DFT results

formula & symmetry & system & theory & E$_{vac}$ − E$_F$ [eV] & experiment \\
\hline
rock-salt LaSe(111) & - & terminated by a half-occupied layer of Se, with La beneath & r²SCAN+rVV10 & 4.1 & - \\
BaPd$_2$Si$_2$(110) & Cmcm & terminated by 2 Si, with BaPd$_2$ beneath & r2SCAN & 4.3 & - \\
inverse spinel Fe$_3$O$_4$(110) & - & Fe$_2$O$_2$-terminated, with FeO$_2$ beneath & r2SCAN & 4.4 & Fe3O4 (magnetite, Fd-3m): work function 5.2 eV (approximate value) \\
LaRu$_3$B$_2$(10$\bar{1}$0) & P6/mmm & B-terminated, with 2 Ru beneath & r2SCAN & 5.2 & - \\
Sr$_{10}$Bi$_4$O$_3$(001) & I4/mmm & O-terminated, with 2 Sr beneath & r²SCAN+rVV10 & 3.4 & - \\
Tm2MgGe2 & P4/mbm & (100) surface, ending in half a plane of Mg over Ge & r2SCAN & 3.9 & - \\
CaAgO2 & Cmme & (201) surface, ending in O over Ca2Ag2O2 & r2SCAN & 4.1 & - \\
Zr$_5$AlPb$_3$(0001) & P6$_3$/mcm & terminated by ZrAl (out of Zr$_2$Al), with Zr$_3$Pb$_3$ beneath & r2SCAN & 3.6 & - \\
Ba5Ti4MoO15 & Cmmm & (010) surface, ending in half a plane of O over BaTiO, 2 O and BaMoO & r2SCAN & 3.9 & - \\
SmAgAs2 & P4/nmm & (001) surface, ending in half a plane of As over Sm & r2SCAN & 5.1 & - \\
LaMo$_6$Se$_4$S$_4$(101) & P1 & Se-terminated, with S beneath & r2SCAN & 5.1 & - \\
ZnTi6N4 & Cmcm & (010) surface, ending in 2 Ti over Zn & r2SCAN & 4.0 & - \\
PtIn2 & Fm-3m & (110) surface, ending in PtIn2 over PtIn2 & r2SCAN & 4.4 & - \\
CeIn3 & Pm-3m & (110) surface, ending in CeIn over 2 In & r2SCAN & 3.0 & - \\
Heusler YAu$_2$In(111) & Fm$\bar{3}$m & terminated by a half-occupied layer of In, with Au beneath & r2SCAN & 4.3 & - \\
Sc$_2$CoIn(001) & P4/mmm & Sc-terminated, with Co beneath & r2SCAN & 3.4 & - \\
Sn$_3$Se$_4$(100) & C2/m & Sn-terminated, with 2 Se beneath & r²SCAN+rVV10 & 4.4 & - \\
Ba$_3$Rh(CN)$_3$(0001) & P6$_3$/m & Ba3Rh(CN)3-terminated, with Ba3Rh(CN)3 beneath & r2SCAN & 2.0 & - \\
TiNiGa(11$\bar{2}$0) & P$\bar{6}$2m & terminated by Ni (out of 3 Ni), with 2 Ga beneath & r2SCAN & 4.5 & - \\
AuBe5-type ZrCu$_5$(111) & - & terminated by 3 Cu, with Zr beneath & r2SCAN & 4.9 & - \\
MgZn2-type HfAl$_2$(10$\bar{1}$1) & - & terminated by a half-occupied layer of Al, with 2 Al beneath & r2SCAN & 4.1 & - \\
HfTi2C2 & R-3m & (10-11) surface, ending in Ti over C and Hf & r2SCAN & 3.2 & - \\
LiYbAs(100) & Pnma & Yb-terminated, with Li beneath & r2SCAN & 2.5 & - \\
Sr$_2$ZnRuO$_6$(001) & C2/m & O-terminated, with Sr beneath & r2SCAN & 4.4 & - \\
SrMnNiP2 & I-4m2 & (101) surface, ending in P over Mn & r2SCAN & 4.1 & - \\
Ca$_4$YIn$_5$(100) & P4/mmm & terminated by 4 In (out of 5 In), with Ca$_4$Y beneath & r2SCAN & 4.0 & - \\
Y$_2$RuZn$_4$(100) & P4/nmm & terminated by 2 Zn, with Y$_2$Ru beneath & r2SCAN & 4.0 & - \\
YTi$_2$Al$_4$(110) & I4/mmm & Al-terminated, with 2 Ti beneath & r2SCAN & 4.5 & - \\
U$_2$Ir$_2$Sn(100) & P4/mbm & Sn-terminated, with Ir beneath & r2SCAN & 4.3 & - \\
TiIrPtAl(101) & I$\bar{4}$m2 & terminated by a half-occupied layer of Pt, with Ti beneath & r2SCAN & 4.2 & - \\
Ba$_7$Al$_4$Ge$_9$(111) & Fmm2 & terminated by 2 Ba, with Ge beneath & r2SCAN & 2.1 & - \\
SrLaRh$_4$(110) & F$\bar{4}$3m & SrLaRh$_2$-terminated, with 2 Rh beneath & r2SCAN & 2.7 & - \\